| compound | case | functional | remark | result |
|---|---|---|---|---|
| OH-terminated α-cristobalite SiO₂(101) with 4.9 single Si-OH groups per nm² | band of the antisymmetric Si-H stretch of SiH2 bonded to Cl and O (one mode per cell) at the reacting site after the step O-SiMe3* + SiH2Cl2 → O-SiH2Cl* + SiMe3Cl (earlier: SiMe3(NMe2) binds at O-H and loses NMe2 as HNMe2), in-plane cell area of 1.6 nm² | r²SCAN+rVV10 | the product may have lower forms | mean length of the stretching bonds 1.472 Å; Cartesian force constant between the bond's two atoms (along the bond) 17.6 eV/Å² |
| (0001)-oriented β-Si₃N₄ with 6.0 NH₂ and 6.0 NH surface species per nm² | band of the symmetric Si-N stretch of NH bonded to two Si (mixed with the motion of the slab's own bonds; one mode per cell) at the reacting site after the step N-H* + SiCl4 → N-SiCl3* + HCl, in-plane cell area of 1.5 nm² | PBEsol | the product may have lower forms | mean length of the stretching bonds 1.732 Å |